Calculated properties

Formula, Symmetry, System, Theory, Result, measured
Ba2HfO6U, Fm-3m, -, r2SCAN, magnetization M 0.20 Bohr magnetons per atom, -
As2Fe3Mn3Si, P-62m, -, r2SCAN, largest atom-resolved magnetic moment 3.28 μB; volume magnetization μ0M 1.44 T; magnitude of the spin polarisation P at the Fermi energy 30 %; FM stabilisation energy against the most favourable competing order 34 meV per magnetic atom, -
B2Zr, I41/amd, -, PBE, ρ 6.08 g cm⁻³; cohesive energy 7.19 eV/atom; DOS at the Fermi level 0.04 per eV per atom, "B2Zr (AlB2 type, P6/mmm): density = 6.119 g/cm³; B2Zr (hexagonal, P6/mmm): cohesive energy = 7.11 eV per atom (atomization energy from thermochemical data at 298 K)"
PRhTa, Pnma, compare: mixture, PBEsol, volume V from the PBE functional revised for solids (PBEsol) 13.87 Å^3/atom; formation energy calculated with the PBEsol functional -0.894 eV/atom, -